First-principles data

When a sheet of GeBi2Se2Te2 (R3m) (2 layers) is calculated with DFT-LDA (remark: doubtful), the work function Φ is 4.31 eV. We ran r²SCAN on In2GaNAs2 (P3m1) and found that its DOS within ~0.4 eV of EF is 0.083 states/eV per atom.